Calculated properties

We ran r2SCAN meta-GGA on As substituting for Se (site 2 of 3) in Tl2GeSe3 in P-1 (1 in 18) and found that its cell length a is 6.936 Å, its cell parameter along the b axis is 7.048 Å, its unit-cell parameter c is 8.842 Å, its average distance from the dopant site to its nearest neighbor is 2.367 Å and its per-atom volume change ΔV/V0 is -1.160 %.

When the NbAuAl(110) surface in I4mm (8.4 Å film) is calculated with DFT-LDA, the E_vac − EF is 4.53 eV.

We ran rVV10 on Ca2MnRe3O16 in Cm and found that its bulk elastic modulus is 24 GPa.

We ran DFT (PBEsol) on the (11-20) surface of La2ZnCrO6 in R-3 (5.5 Å film) (remark: doubtful: the result may have an error that comes from the set-up or the analysis) and found that its highest spin moment of any atom is 1.529 μ_B.

We ran SevenNet-0 (machine-learned potential) on SrLaCa2Au4Ga4 in C2/m and found that its atomic volume is 23.5 Å³/atom.

When the (100) surface of NpCu2Ge2 in I4/mmm (4.0 Å film) is calculated with HSE06 hybrid DFT, the calculated band gap is 0.00 eV.

When the V_Sn^{×} defect in Y5SnSi2 in I4/mcm (32-atom cell, from the pure elements) is calculated with optPBE-vdW (remark: doubtful: it includes the strain energy of another functional's geometry), the formation energy E_f is 3.81 eV.

We ran r2SCAN meta-GGA on a neutral S-on-Se antisite (site 2 of 5) in a sheet of Hf2TaSSe5 (27-atom cell, from the pure elements) and found that its formation energy E_f is -0.39 eV.

When Cu7In6 in R-3m is calculated with HSE06 hybrid DFT (remark: doubtful: it includes the strain energy of another functional's geometry), the formation enthalpy is 0.00 eV per atom.

When Pb3CdSeTe3 in Cm is calculated with DFT (PBEsol), the electron effective mass m* is 0.17 m0.

We ran DFT (PBEsol) on Pd2BiTe3 in P-3m1 and found that its DOS within ~0.4 eV of EF is 0.481 states/eV per atom.

We ran HISS on the Ga_Al defect in ZnCrAlS4 in Imma (1 in 4) and found that its calculated largest Eg near the Fermi energy is 2.706 eV, its calculated highest occupied to lowest unoccupied eigenvalue gap is 2.706 eV, its total magnetization of the cell is 12 μ_B and its highest spin moment of any atom is 2.972 μ_B.

When the LaBiO4(001) surface in C2/c (8.3 Å film) is calculated with BLYP (remark: doubtful: it includes the strain energy of another functional's geometry), the specific surface energy is 0.70 J/m^2.

When the V_Rh^{×} defect in LaRh2CoGa4 in R-3m (32-atom cell, from the pure elements) is calculated with MACE-MPA-0 (machine-learned potential), the formation energy E_f is 1.63 eV.

We ran vdW-DF-cx on a (010) surface slab of K2NaGaAs2 (about 7 Å thick) and found that its ionization potential (IP) is 1.75 eV.

When Pd5Zn6 in C2/m is calculated with OFR2, the DOS within ~0.4 eV of EF is 0.310 states/eV per atom.